Calculated properties

At the LDA level, a neutral Cu_Mg center in trigonal Mg3Y3IrAgCu (P3) (27-atom simulation cell, with respect to the elemental phases) (remark: doubtful: it includes the strain energy of another functional's geometry) shows a ΔE_f of 0.7 eV.
At the HSE06+D3(BJ) level, a two-dimensional structure of monoclinic NbTeI3 (P2/c) (2-layer-thick film) shows a calculated smallest valence-to-conduction band gap at the same k-point of 1.405 eV.
According to MS-PBEl, tetragonal ZrNbNi2Si4 (P4mm) has an electronic density of states near the Fermi level (within about 0.4 eV) of 0.572 states/eV per atom.
According to PBEsol, the (001) surface of Y2Au (Pnma) (13.3 Å film) has an E_vac − E_F of 2.9 eV.
According to LDA, a neutral V_Na center (10-fold site) in rhombohedral Na4CdAs2 (R-3m) (supercell size: 28 atoms) (remark: doubtful) has a net magnetic moment of the simulation cell (spin only) of 0.000 μB and a maximum site-projected spin moment of 0.000 μB.
According to PBEsol, hexagonal YAuSi (11-20) (P-6m2) (4.3 Å thin film) has an E_vac − E_F of 4.1 eV.
According to PBEsol, tetragonal PdCuZnAl (P4mm) has a formation energy from the elements of -0.5 eV/atom.
According to MVS, rhombohedral Sc4PtNi2Au (R-3m) has an electronic density of states near the Fermi level (within about 0.2 eV) of 0.622 states/eV per atom.
At the HSE06 level, monoclinic Ni2Al5 (001) (C2/c) (6.6 Å thin film) shows an E_vac − E_F of 4.4 eV.
According to HSE06, orthorhombic BaSrPt2Pb6 (Amm2) has a volume per atom of 30 A^3/atom.
At the OFR2 level, a neutral Ir vacancy (12-fold site) in Y2HfIr3 (P4/mmm) (24-atom cell, from the pure elements) (remark: doubtful: it includes the strain energy of another functional's geometry) shows a ΔE_f of 1.5 eV.
According to vdW-DF2, monoclinic Cu2Sn2As3Sb (C2) has an electronic density of states near the Fermi level (within about 0.4 eV) of 0.435 states/eV per atom.